Relaxed structures from a DFT study of P on C's site at the Si core of the basal 90° Shockley partial in SiC (P63mc)

They can include metastable forms and reference structures, such as a clean host or a free molecule. Learned potentials proposed many of the starting structures, and made any amorphous part.

The defect in the dipole's cell (C447PSi448, net moment 1 μB), relaxed in r2SCAN:
896
Lattice="19.5527 -20.1928 -1.5565 17.7566 20.1928 1.5522 0 0 12.3107" pbc="T T T"
Si 8.973 -2.387 -0.185
C 8.889 -5.504 -0.063
C 17.582 -17.963 -0.013
Si 19.374 -17.34 -0.007
C 19.457 -15.448 -0.01
Si 15.944 -14.791 -0.009
Si 21.245 -14.826 -0.011
C 15.973 -12.901 -0.01
C 21.285 -12.922 -0.013
Si 14.208 -12.273 -0.011
Si 19.514 -12.289 -0.012
Si 24.853 -12.318 -0.02
C 14.205 -10.399 -0.012
C 19.52 -10.396 -0.012
C 24.864 -10.405 -0.015
Si 12.429 -9.789 -0.014
Si 17.741 -9.766 -0.011
Si 23.078 -9.769 -0.013
Si 28.437 -9.777 -0.017
C 12.411 -7.915 -0.019
C 17.718 -7.872 -0.011
C 23.063 -7.862 -0.012
C 28.448 -7.849 -0.01
Si 8.883 -7.352 -0.035
Si 14.169 -7.282 -0.013
Si 19.485 -7.243 -0.01
Si 24.84 -7.24 -0.012
Si 30.239 -7.215 -0.016
C 14.127 -5.405 -0.01
C 19.43 -5.351 -0.009
C 24.805 -5.332 -0.008
C 30.266 -5.29 -0.019
Si 10.643 -4.887 -0.02
Si 26.626 -4.854 0.022
Si 5.41 -4.812 -0.021
Si 15.87 -4.748 -0.008
Si 21.191 -4.708 -0.011
Si 32.091 -4.689 -0.011
C 10.651 -3.056 -0.01
C 5.492 -2.926 -0.019
C 15.769 -2.856 0
C 21.068 -2.809 -0.013
C 32.173 -2.782 -0.016
Si 13.984 -2.254 0.002
Si 3.792 -2.237 0.011
Si 19.248 -2.194 -0.007
Si 30.397 -2.096 -0.027
Si 24.383 -2.032 -0.003
C 13.78 -0.366 0.026
C 19.044 -0.309 -0.004
C 36.016 -0.303 -0.004
P 26.545 -2.652 0.117
C 4.056 -0.346 0.072
Si 5.933 0.243 0.123
Si 11.987 0.228 0.07
Si 27.174 0.534 0.376
Si 9.403 0.203 1.201
C 8.072 -3.028 1.362
Si 25.074 0.532 1.403
C 8.966 2.094 1.413
C 20.235 -17.979 1.534
C 22.121 -15.467 1.53
C 16.81 -15.429 1.528
Si 23.921 -14.854 1.522
Si 18.587 -14.808 1.528
C 13.328 -12.878 1.529
C 18.626 -12.911 1.528
C 23.955 -12.942 1.522
Si 16.859 -12.28 1.527
Si 22.179 -12.3 1.526
C 11.549 -10.408 1.527
C 16.86 -10.396 1.527
C 22.189 -10.399 1.528
C 27.541 -10.418 1.523
Si 9.773 -9.806 1.524
Si 15.084 -9.775 1.527
Si 20.407 -9.764 1.528
Si 25.76 -9.769 1.526
C 9.764 -7.942 1.511
C 15.061 -7.892 1.525
C 20.387 -7.863 1.529
C 25.763 -7.845 1.529
Si 11.529 -7.324 1.526
Si 16.821 -7.256 1.528
Si 22.161 -7.232 1.528
Si 27.562 -7.233 1.548
C 6.257 -5.456 1.516
C 11.507 -5.464 1.529
C 16.768 -5.371 1.531
C 22.112 -5.334 1.528
Si 8.029 -4.877 1.457
Si 13.239 -4.787 1.529
Si 18.52 -4.726 1.531
Si 23.881 -4.684 1.532
Si 29.4 -4.668 1.539
C 2.892 -2.871 1.542
C 13.165 -2.896 1.541
C 18.404 -2.832 1.534
Si 6.373 -2.358 1.526
Si 11.393 -2.311 1.525
Si 16.601 -2.215 1.541
Si 21.888 -2.169 1.547
Si 33.133 -2.17 1.529
C 21.674 -0.284 1.531
C 33.368 -0.279 1.504
Si 19.875 0.336 1.542
Si 35.169 0.34 1.525
Si 29.957 0.425 1.541
C 14.378 2.178 1.549
C 19.715 2.226 1.542
Si 5.182 2.794 1.544
Si 10.75 2.755 1.515
Si 16.148 2.823 1.545
Si 21.456 2.877 1.542
Si 31.867 2.904 1.545
C 5.249 4.695 1.535
C 10.688 4.657 1.53
C 16.065 4.713 1.542
C 21.391 4.757 1.546
C 31.926 4.787 1.545
Si 7.056 5.303 1.508
Si 12.469 5.313 1.539
Si 17.835 5.357 1.543
Si 28.427 5.461 1.549
C 7.079 7.225 1.526
C 12.445 7.223 1.54
C 17.797 7.252 1.543
C 23.117 7.286 1.548
C 28.426 7.325 1.544
Si 10.656 7.847 1.537
Si 16.013 7.87 1.543
Si 21.341 7.89 1.545
Si 26.651 7.918 1.549
C 10.661 9.765 1.541
C 16.008 9.764 1.544
C 21.329 9.767 1.543
C 26.644 9.778 1.539
Si 14.231 10.4 1.543
Si 19.558 10.397 1.543
Si 24.868 10.385 1.54
C 14.254 12.307 1.546
C 19.573 12.287 1.545
C 24.866 12.251 1.535
Si 16.044 12.929 1.546
Si 21.348 12.9 1.542
C 16.1 14.823 1.549
C 21.391 14.781 1.543
Si 17.896 15.45 1.55
C 27.575 -5.319 1.565
C 23.722 -2.78 1.552
C 29.51 -2.76 1.561
C 11.153 -0.422 1.591
C 1.348 -0.316 1.552
C 16.385 -0.33 1.558
Si 3.154 0.303 1.569
Si 14.564 0.285 1.583
C 3.355 2.193 1.551
C 30.093 2.305 1.564
C 24.911 2.384 1.55
Si 26.664 2.997 1.607
C 26.664 4.85 1.575
Si 23.144 5.409 1.552
C 18.01 17.346 1.556
Si 16.264 17.996 1.553
Si 27.818 -2 1.811
C 6.746 -0.523 1.758
C 28.189 -0.18 1.778
C 8.277 -0.528 2.472
Si 8.807 -2.358 2.905
Si 8.882 -7.339 3.045
C 8.878 -5.48 3.02
Si 10.617 -4.831 3.049
Si 24.675 -2.107 3.045
C 24.402 -0.232 2.999
C 30.835 -0.242 3.028
Si 22.541 0.368 3.049
Si 7.941 2.717 2.972
C 7.955 4.639 3.026
C 17.58 -17.962 3.068
Si 19.37 -17.34 3.069
C 19.455 -15.447 3.068
Si 15.953 -14.78 3.068
Si 21.243 -14.824 3.067
C 15.979 -12.895 3.068
C 21.284 -12.921 3.065
Si 14.211 -12.275 3.07
Si 19.513 -12.288 3.067
Si 24.855 -12.318 3.059
C 14.207 -10.402 3.067
C 19.52 -10.395 3.067
C 24.867 -10.404 3.064
Si 12.432 -9.793 3.065
Si 17.741 -9.766 3.067
Si 23.084 -9.76 3.065
Si 28.438 -9.777 3.068
C 12.417 -7.925 3.059
C 17.717 -7.873 3.067
C 28.453 -7.853 3.082
C 23.077 -7.845 3.065
Si 14.171 -7.283 3.063
Si 19.485 -7.243 3.068
Si 24.859 -7.203 3.066
Si 30.242 -7.216 3.078
C 14.13 -5.406 3.064
C 19.43 -5.353 3.069
C 24.834 -5.283 3.064
C 30.272 -5.296 3.087
Si 5.41 -4.818 3.065
Si 15.87 -4.746 3.07
Si 21.191 -4.709 3.07
Si 32.1 -4.701 3.077
Si 26.631 -4.631 3.08
C 5.498 -2.941 3.073
C 10.574 -2.937 3.055
C 15.765 -2.853 3.077
C 21.057 -2.816 3.08
C 32.212 -2.806 3.087
C 26.59 -2.687 3.112
Si 3.788 -2.247 3.081
Si 13.975 -2.247 3.085
Si 19.245 -2.197 3.078
Si 30.465 -2.106 3.094
C 3.974 -0.35 3.111
C 13.695 -0.366 3.139
C 19.035 -0.313 3.074
C 36.006 -0.3 3.077
Si 5.766 0.24 3.146
Si 0.509 0.323 3.095
Si 17.237 0.314 3.086
Si 32.579 0.369 3.058
C 6.069 2.13 3.067
C 11.66 2.119 3.086
C 17.064 2.206 3.082
C 22.348 2.252 3.079
C 32.717 2.261 3.079
Si 2.488 2.829 3.092
Si 13.449 2.781 3.089
Si 18.817 2.847 3.079
Si 24.068 2.934 3.1
Si 34.492 2.876 3.08
Si 29.283 3.01 3.099
C 13.376 4.68 3.08
C 18.738 4.733 3.081
C 24.029 4.804 3.1
C 29.303 4.859 3.086
Si 9.758 5.274 3.064
Si 15.155 5.335 3.082
Si 20.497 5.379 3.084
Si 25.782 5.449 3.108
Si 31.075 5.442 3.084
C 9.759 7.203 3.075
C 15.122 7.238 3.082
C 20.461 7.266 3.083
C 25.769 7.314 3.092
Si 7.979 7.854 3.069
Si 13.334 7.857 3.081
Si 18.682 7.88 3.082
Si 23.994 7.906 3.086
Si 29.312 7.922 3.083
C 13.334 9.764 3.083
C 18.672 9.766 3.082
C 23.983 9.772 3.08
Si 11.556 10.412 3.081
Si 16.9 10.399 3.083
Si 22.211 10.392 3.081
C 11.573 12.338 3.085
C 16.921 12.297 3.084
C 22.217 12.271 3.08
Si 13.372 12.948 3.084
Si 18.702 12.919 3.084
Si 23.991 12.869 3.074
C 13.418 14.85 3.085
C 18.756 14.808 3.087
Si 20.542 15.428 3.085
Si 15.23 15.467 3.088
C 15.338 17.365 3.089
Si 18.916 17.981 3.095
Si 11.817 0.219 3.187
C 27.528 2.395 3.159
Si 27.892 0.601 3.481
Si 8.338 0.212 4.294
C 8.057 -3.007 4.496
Si 29.984 0.549 4.487
C 8.795 2.079 4.502
C 20.233 -17.977 4.608
Si 22.04 -17.359 4.612
C 22.121 -15.464 4.604
C 16.807 -15.432 4.608
Si 23.919 -14.853 4.597
Si 18.587 -14.808 4.608
C 13.324 -12.886 4.608
C 18.625 -12.911 4.606
C 23.954 -12.94 4.598
Si 16.859 -12.28 4.608
Si 22.179 -12.297 4.603
C 11.55 -10.408 4.604
C 16.86 -10.396 4.607
C 22.191 -10.394 4.604
C 27.539 -10.417 4.6
Si 9.773 -9.807 4.599
Si 15.084 -9.773 4.605
Si 20.409 -9.761 4.605
Si 25.762 -9.759 4.602
C 9.765 -7.944 4.584
C 15.061 -7.89 4.604
C 20.393 -7.859 4.606
C 25.764 -7.831 4.605
Si 11.527 -7.322 4.589
Si 16.821 -7.256 4.606
Si 22.169 -7.223 4.606
Si 27.551 -7.189 4.613
C 6.258 -5.462 4.597
C 11.505 -5.458 4.582
C 16.768 -5.371 4.608
C 22.125 -5.323 4.605
C 27.544 -5.253 4.624
Si 8.021 -4.868 4.556
Si 13.245 -4.798 4.603
Si 18.521 -4.726 4.609
Si 23.903 -4.667 4.605
Si 29.35 -4.612 4.611
C 2.895 -2.866 4.621
C 13.178 -2.918 4.612
C 18.401 -2.833 4.615
C 23.808 -2.763 4.595
C 29.352 -2.632 4.608
Si 11.412 -2.364 4.625
Si 6.377 -2.299 4.609
Si 16.602 -2.216 4.618
Si 21.941 -2.168 4.602
Si 33.149 -2.172 4.616
C 1.364 -0.317 4.642
C 16.398 -0.33 4.624
C 21.686 -0.29 4.579
C 33.372 -0.28 4.612
Si 14.589 0.287 4.64
Si 19.883 0.331 4.601
Si 35.169 0.342 4.621
Si 25.113 0.397 4.6
C 3.369 2.188 4.635
C 14.394 2.18 4.623
C 19.715 2.223 4.616
C 24.954 2.292 4.632
C 30.148 2.399 4.626
Si 10.681 2.682 4.598
Si 5.202 2.781 4.629
Si 16.156 2.825 4.621
Si 21.457 2.87 4.617
Si 31.9 2.944 4.622
C 10.654 4.617 4.61
C 5.257 4.685 4.616
C 16.07 4.715 4.62
C 21.39 4.754 4.621
C 31.944 4.814 4.621
Si 7.063 5.289 4.588
Si 12.451 5.293 4.616
Si 17.837 5.358 4.62
Si 23.139 5.419 4.627
Si 28.427 5.454 4.634
C 7.081 7.217 4.605
C 12.437 7.212 4.618
C 17.799 7.253 4.621
C 23.114 7.293 4.625
C 28.426 7.321 4.625
Si 10.655 7.847 4.614
Si 16.014 7.87 4.62
Si 21.339 7.893 4.622
Si 26.652 7.918 4.627
C 10.662 9.765 4.619
C 16.008 9.765 4.621
C 21.327 9.769 4.62
C 26.643 9.777 4.616
Si 14.232 10.402 4.621
Si 19.558 10.397 4.621
Si 24.868 10.387 4.617
C 14.254 12.31 4.623
C 19.572 12.287 4.622
C 24.867 12.256 4.612
Si 16.044 12.93 4.623
Si 21.347 12.899 4.62
C 16.1 14.824 4.626
C 21.39 14.779 4.622
Si 17.897 15.452 4.627
C 18.01 17.349 4.633
Si 16.262 17.997 4.631
Si 27.385 -2.056 4.699
C 6.593 -0.403 4.688
Si 3.182 0.298 4.667
Si 26.665 2.987 4.68
C 26.661 4.844 4.652
C 11.022 -0.535 4.835
C 26.891 -0.224 4.804
C 9.481 -0.556 5.513
Si 8.973 -2.387 5.97
C 17.583 -17.963 6.143
Si 19.374 -17.34 6.148
C 19.457 -15.448 6.146
Si 15.942 -14.793 6.146
Si 21.245 -14.825 6.144
C 15.972 -12.902 6.145
C 21.285 -12.921 6.142
Si 14.208 -12.273 6.145
Si 19.514 -12.288 6.144
Si 24.854 -12.314 6.135
C 14.205 -10.399 6.143
C 19.521 -10.395 6.144
C 24.866 -10.4 6.14
Si 12.429 -9.789 6.142
Si 17.742 -9.765 6.144
Si 23.084 -9.757 6.142
Si 28.435 -9.769 6.139
C 12.41 -7.915 6.136
C 17.72 -7.872 6.144
C 23.077 -7.844 6.144
C 28.447 -7.839 6.145
Si 8.883 -7.353 6.12
Si 14.169 -7.282 6.143
Si 19.488 -7.24 6.145
Si 24.859 -7.2 6.144
Si 30.24 -7.212 6.138
C 8.889 -5.504 6.092
C 14.127 -5.405 6.146
C 19.434 -5.349 6.146
C 24.831 -5.285 6.149
C 30.269 -5.293 6.135
Si 10.643 -4.887 6.136
Si 5.41 -4.812 6.134
Si 15.87 -4.748 6.148
Si 21.198 -4.705 6.144
Si 32.091 -4.691 6.145
C 10.651 -3.056 6.146
C 5.492 -2.926 6.137
C 21.081 -2.809 6.142
C 32.176 -2.784 6.14
Si 19.258 -2.196 6.148
Si 30.392 -2.105 6.128
C 24.23 -0.257 6.101
C 30.655 -0.214 6.086
Si 22.484 0.356 6.127
Si 32.51 0.376 6.131
C 11.686 2.12 6.141
Si 7.952 2.72 6.09
C 7.958 4.642 6.125
Si 9.759 5.279 6.144
Si 7.978 7.855 6.147
Si 26.623 -4.624 6.181
C 15.766 -2.857 6.155
C 26.564 -2.69 6.241
Si 13.982 -2.254 6.158
Si 3.793 -2.237 6.166
Si 24.639 -2.109 6.165
C 13.779 -0.366 6.182
C 4.056 -0.346 6.227
C 19.049 -0.311 6.152
C 36.019 -0.303 6.152
Si 11.986 0.228 6.225
Si 0.505 0.325 6.168
Si 17.234 0.312 6.165
C 6.1 2.139 6.184
C 17.063 2.205 6.162
C 22.34 2.25 6.151
C 32.704 2.259 6.158
C 27.514 2.363 6.229
Si 13.461 2.794 6.153
Si 18.82 2.843 6.158
Si 24.06 2.939 6.155
Si 34.486 2.87 6.159
Si 29.272 2.956 6.179
C 13.381 4.687 6.155
C 18.738 4.731 6.159
C 24.026 4.807 6.159
C 29.294 4.826 6.171
Si 15.158 5.338 6.156
Si 20.498 5.375 6.16
Si 31.066 5.428 6.162
Si 25.781 5.451 6.183
C 9.76 7.206 6.152
C 15.124 7.239 6.158
C 20.462 7.264 6.161
C 25.768 7.316 6.169
Si 13.335 7.856 6.156
Si 18.683 7.879 6.16
Si 23.993 7.907 6.163
Si 29.312 7.923 6.161
C 13.336 9.762 6.158
C 18.673 9.766 6.16
C 23.983 9.772 6.157
Si 11.559 10.408 6.159
Si 16.9 10.399 6.16
Si 22.211 10.392 6.159
C 11.581 12.327 6.164
C 16.921 12.297 6.162
C 22.217 12.271 6.158
Si 13.375 12.945 6.165
Si 18.702 12.919 6.162
Si 23.991 12.866 6.153
C 13.425 14.844 6.169
C 18.757 14.809 6.164
Si 20.542 15.43 6.163
Si 15.234 15.466 6.168
C 15.349 17.363 6.173
Si 18.919 17.981 6.175
Si 5.933 0.243 6.279
Si 27.166 0.549 6.529
Si 9.403 0.203 7.356
C 8.072 -3.028 7.518
Si 8.029 -4.877 7.612
Si 25.076 0.538 7.557
C 8.966 2.094 7.568
C 20.234 -17.98 7.689
C 22.121 -15.467 7.685
C 16.809 -15.43 7.683
Si 23.92 -14.854 7.677
Si 18.586 -14.809 7.683
C 13.328 -12.879 7.685
C 18.625 -12.911 7.682
C 23.955 -12.941 7.676
Si 16.858 -12.281 7.682
Si 22.18 -12.297 7.68
C 11.549 -10.408 7.682
C 16.86 -10.397 7.682
C 22.191 -10.394 7.681
C 27.54 -10.416 7.675
Si 9.773 -9.806 7.68
Si 15.084 -9.775 7.682
Si 20.408 -9.762 7.682
Si 25.761 -9.76 7.679
C 9.764 -7.942 7.667
C 15.061 -7.892 7.68
C 20.391 -7.861 7.683
C 25.764 -7.833 7.683
Si 11.528 -7.324 7.681
Si 16.822 -7.256 7.683
Si 22.166 -7.226 7.682
Si 27.554 -7.197 7.685
C 6.257 -5.456 7.671
C 11.507 -5.464 7.684
C 16.768 -5.371 7.685
C 22.118 -5.329 7.684
C 27.563 -5.274 7.698
Si 13.239 -4.787 7.684
Si 18.521 -4.726 7.684
Si 23.891 -4.674 7.685
Si 29.393 -4.66 7.684
C 2.893 -2.871 7.697
C 13.164 -2.896 7.696
C 18.402 -2.833 7.684
C 23.772 -2.779 7.687
C 29.463 -2.759 7.682
Si 6.373 -2.358 7.682
Si 11.393 -2.311 7.681
Si 16.601 -2.216 7.694
Si 21.93 -2.17 7.683
Si 33.135 -2.172 7.681
Si 27.668 -2.088 7.725
C 11.152 -0.422 7.747
C 1.348 -0.316 7.708
C 16.384 -0.33 7.711
C 21.686 -0.289 7.684
C 33.371 -0.281 7.659
Si 3.155 0.303 7.724
Si 14.564 0.285 7.737
Si 19.885 0.332 7.694
Si 35.17 0.339 7.681
Si 29.936 0.404 7.682
C 3.355 2.193 7.707
C 14.378 2.178 7.704
C 19.719 2.224 7.696
C 30.086 2.294 7.715
C 24.907 2.39 7.707
Si 5.182 2.794 7.699
Si 10.75 2.755 7.67
Si 16.148 2.823 7.7
Si 21.462 2.87 7.694
Si 31.862 2.898 7.699
C 5.249 4.695 7.691
C 10.687 4.658 7.686
C 16.065 4.713 7.697
C 21.393 4.753 7.7
C 31.924 4.783 7.7
C 26.663 4.855 7.729
Si 7.056 5.303 7.664
Si 12.468 5.313 7.694
Si 17.835 5.357 7.697
Si 23.145 5.409 7.706
Si 28.426 5.463 7.705
C 7.078 7.225 7.682
C 12.444 7.224 7.696
C 17.797 7.252 7.698
C 23.117 7.286 7.703
C 28.426 7.326 7.7
Si 10.655 7.849 7.693
Si 16.013 7.869 7.698
Si 21.341 7.89 7.7
Si 26.651 7.919 7.705
C 10.66 9.767 7.697
C 16.009 9.764 7.699
C 21.329 9.767 7.698
C 26.644 9.779 7.694
Si 14.232 10.399 7.699
Si 19.558 10.397 7.699
Si 24.867 10.385 7.696
C 14.256 12.306 7.702
C 19.573 12.287 7.7
C 24.866 12.251 7.69
Si 16.045 12.928 7.702
Si 21.348 12.9 7.698
C 16.102 14.822 7.705
C 21.391 14.781 7.699
Si 17.898 15.45 7.705
C 18.014 17.345 7.712
Si 16.269 17.996 7.709
Si 26.659 3.003 7.757
C 6.746 -0.523 7.914
C 28.161 -0.233 7.886
C 8.277 -0.528 8.627
Si 8.807 -2.358 9.061
Si 7.941 2.717 9.127
C 17.578 -17.963 9.222
Si 19.368 -17.341 9.224
C 19.454 -15.447 9.223
Si 15.952 -14.781 9.223
Si 21.243 -14.824 9.222
C 15.979 -12.896 9.223
C 21.284 -12.921 9.219
Si 14.21 -12.275 9.225
Si 19.512 -12.289 9.221
Si 24.855 -12.318 9.212
C 14.207 -10.402 9.222
C 19.52 -10.395 9.221
C 24.866 -10.405 9.216
Si 12.432 -9.794 9.22
Si 17.741 -9.767 9.221
Si 23.084 -9.761 9.22
Si 28.437 -9.776 9.214
C 12.417 -7.926 9.215
C 17.717 -7.874 9.222
C 28.451 -7.852 9.217
C 23.076 -7.846 9.222
Si 8.882 -7.34 9.201
Si 14.171 -7.283 9.218
Si 19.485 -7.243 9.221
Si 24.859 -7.205 9.222
Si 30.242 -7.216 9.226
C 8.878 -5.48 9.175
C 14.13 -5.406 9.219
C 19.429 -5.353 9.223
C 24.832 -5.285 9.224
C 30.271 -5.297 9.234
Si 5.41 -4.818 9.22
Si 10.617 -4.831 9.204
Si 15.87 -4.746 9.224
Si 21.19 -4.709 9.22
Si 32.098 -4.701 9.227
Si 26.626 -4.631 9.221
C 5.498 -2.941 9.228
C 10.574 -2.937 9.211
C 15.765 -2.853 9.231
C 21.057 -2.816 9.211
C 32.203 -2.806 9.227
C 26.58 -2.691 9.186
Si 3.788 -2.248 9.236
Si 13.974 -2.247 9.24
Si 19.244 -2.197 9.222
Si 24.675 -2.108 9.19
Si 30.449 -2.11 9.206
C 19.034 -0.313 9.223
C 36.006 -0.301 9.233
C 24.402 -0.231 9.155
C 30.828 -0.248 9.17
Si 17.236 0.314 9.238
Si 22.541 0.368 9.204
Si 32.572 0.366 9.207
C 6.069 2.13 9.223
C 11.66 2.119 9.241
C 17.064 2.206 9.236
C 22.347 2.253 9.237
C 32.713 2.259 9.233
Si 2.488 2.829 9.248
Si 13.449 2.781 9.244
Si 18.817 2.847 9.232
Si 34.49 2.874 9.234
Si 29.281 3.007 9.248
C 7.955 4.639 9.181
C 13.376 4.68 9.235
C 18.738 4.733 9.235
C 29.302 4.857 9.24
Si 9.758 5.275 9.22
Si 15.155 5.335 9.237
Si 20.497 5.379 9.236
Si 31.074 5.441 9.239
C 9.759 7.204 9.23
C 15.122 7.238 9.237
C 20.462 7.266 9.237
C 25.77 7.314 9.248
Si 7.978 7.855 9.223
Si 13.334 7.857 9.237
Si 18.682 7.88 9.237
Si 23.994 7.906 9.242
Si 29.312 7.921 9.239
C 13.335 9.764 9.238
C 18.672 9.766 9.237
C 23.983 9.772 9.236
Si 11.557 10.413 9.235
Si 16.9 10.399 9.238
Si 22.211 10.392 9.236
C 11.575 12.337 9.238
C 16.921 12.297 9.24
C 22.217 12.271 9.236
Si 13.373 12.947 9.238
Si 18.702 12.918 9.24
Si 23.991 12.869 9.229
C 13.419 14.847 9.24
C 18.757 14.807 9.243
Si 20.542 15.428 9.24
Si 15.23 15.466 9.242
C 15.341 17.364 9.243
C 3.975 -0.35 9.266
C 13.694 -0.366 9.294
Si 5.766 0.24 9.301
Si 11.817 0.219 9.342
Si 0.508 0.323 9.251
C 27.525 2.396 9.3
Si 24.065 2.938 9.255
C 24.028 4.806 9.256
Si 25.782 5.448 9.264
Si 18.917 17.981 9.251
Si 27.886 0.596 9.585
Si 8.338 0.212 10.449
Si 27.522 -1.985 10.631
Si 29.974 0.545 10.625
C 9.765 -7.944 10.739
Si 11.527 -7.322 10.745
C 11.506 -5.458 10.737
Si 8.021 -4.868 10.711
C 8.057 -3.007 10.651
C 23.755 -2.767 10.727
C 29.385 -2.638 10.734
Si 21.898 -2.167 10.739
C 21.67 -0.286 10.73
Si 25.108 0.406 10.747
C 8.796 2.079 10.658
Si 7.063 5.289 10.742
C 20.232 -17.977 10.763
Si 22.039 -17.359 10.767
C 22.12 -15.465 10.759
C 16.807 -15.432 10.763
Si 23.919 -14.853 10.752
Si 18.587 -14.809 10.763
C 13.324 -12.887 10.764
C 18.625 -12.912 10.761
C 23.954 -12.942 10.752
Si 16.859 -12.28 10.762
Si 22.178 -12.3 10.756
C 11.55 -10.409 10.759
C 16.86 -10.396 10.761
C 22.189 -10.399 10.757
C 27.541 -10.419 10.752
Si 9.774 -9.807 10.754
Si 15.084 -9.773 10.76
Si 20.407 -9.764 10.76
Si 25.76 -9.769 10.755
C 15.06 -7.89 10.759
C 20.388 -7.862 10.76
C 25.762 -7.845 10.759
Si 16.821 -7.256 10.76
Si 22.163 -7.23 10.76
Si 27.557 -7.224 10.751
C 6.258 -5.462 10.753
C 16.768 -5.371 10.763
C 22.116 -5.329 10.761
C 27.553 -5.295 10.756
Si 13.245 -4.798 10.758
Si 18.52 -4.726 10.763
Si 23.889 -4.68 10.756
Si 29.356 -4.626 10.758
C 2.894 -2.866 10.777
C 13.179 -2.918 10.768
C 18.402 -2.832 10.765
Si 11.412 -2.364 10.781
Si 6.377 -2.299 10.764
Si 16.602 -2.216 10.77
Si 33.14 -2.171 10.763
C 6.594 -0.403 10.843
C 1.363 -0.317 10.798
C 16.398 -0.33 10.777
C 33.365 -0.28 10.764
Si 3.182 0.298 10.823
Si 14.589 0.287 10.795
Si 19.872 0.334 10.752
Si 35.165 0.341 10.775
C 3.369 2.188 10.79
C 14.393 2.18 10.777
C 19.71 2.225 10.77
C 24.951 2.295 10.787
C 30.143 2.394 10.778
Si 10.681 2.682 10.753
Si 5.202 2.781 10.784
Si 16.156 2.826 10.775
Si 21.45 2.877 10.769
Si 31.896 2.941 10.776
Si 26.668 2.979 10.834
C 10.655 4.617 10.765
C 5.256 4.685 10.77
C 16.07 4.715 10.774
C 21.388 4.759 10.774
C 26.663 4.837 10.808
C 31.942 4.812 10.776
Si 12.451 5.293 10.771
Si 17.837 5.359 10.774
Si 23.138 5.42 10.783
Si 28.428 5.452 10.789
C 7.081 7.217 10.759
C 12.437 7.212 10.773
C 17.799 7.253 10.776
C 23.114 7.293 10.78
C 28.427 7.319 10.78
Si 10.655 7.848 10.769
Si 16.014 7.87 10.775
Si 21.339 7.893 10.777
Si 26.652 7.917 10.783
C 10.662 9.765 10.773
C 16.008 9.765 10.776
C 21.327 9.769 10.776
C 26.644 9.776 10.772
Si 14.232 10.402 10.776
Si 19.557 10.397 10.777
Si 24.869 10.386 10.773
C 14.254 12.31 10.778
C 19.572 12.287 10.778
C 24.867 12.256 10.767
Si 16.044 12.93 10.779
Si 21.347 12.899 10.776
C 16.1 14.824 10.781
C 21.39 14.779 10.777
Si 17.896 15.452 10.782
C 18.01 17.349 10.789
Si 16.261 17.997 10.786
C 26.898 -0.204 10.936
C 11.022 -0.535 10.991
C 9.481 -0.556 11.668
C 24.183 -0.206 12.249
C 30.642 -0.208 12.242
Si 7.952 2.72 12.245
Si 0.503 0.325 12.323
Si 17.23 0.314 12.321
Si 22.443 0.386 12.28
Si 32.506 0.378 12.284
C 6.1 2.139 12.339
C 11.686 2.12 12.297
C 17.061 2.206 12.317
C 22.328 2.267 12.307
C 32.702 2.26 12.313
Si 13.461 2.793 12.308
Si 18.816 2.845 12.313
Si 24.058 2.94 12.31
Si 34.485 2.87 12.313
Si 29.274 2.953 12.334
C 7.958 4.642 12.281
C 13.381 4.687 12.31
C 18.737 4.732 12.314
C 24.026 4.806 12.316
C 29.294 4.823 12.326
Si 9.759 5.278 12.299
Si 15.158 5.338 12.311
Si 20.497 5.378 12.316
Si 25.782 5.447 12.338
Si 31.066 5.426 12.316
C 9.761 7.206 12.307
C 15.124 7.24 12.313
C 20.462 7.265 12.316
C 25.769 7.313 12.324
Si 7.979 7.854 12.301
Si 13.335 7.856 12.311
Si 18.682 7.88 12.315
Si 23.993 7.906 12.319
Si 29.312 7.922 12.316
C 13.335 9.763 12.313
C 18.672 9.766 12.315
C 23.983 9.772 12.313
Si 11.558 10.408 12.313
Si 16.899 10.399 12.316
Si 22.211 10.392 12.314
C 11.578 12.328 12.317
C 16.92 12.297 12.318
C 22.217 12.27 12.313
Si 13.373 12.946 12.319
Si 18.702 12.919 12.317
Si 23.991 12.866 12.308
C 13.422 14.847 12.323
C 18.756 14.809 12.32
Si 20.542 15.43 12.319
Si 15.232 15.466 12.322
C 15.342 17.364 12.325
Si 18.918 17.981 12.331
C 27.517 2.352 12.388
